Simulation summary

We ran HSE06+D3(BJ) on Hf₃Zr₃S₂Se₁₀ in Cm and found that its computed minimum direct band gap is 1.167 eV.